Calculated properties

1. β-Ag2Te (P21/c), +0.75% biaxial strain in the (001) plane: r2SCAN distance from tellurium to the furthest atom in its first coordination sphere 3.208 Å, out-of-plane strain normal to (001) -0.787 %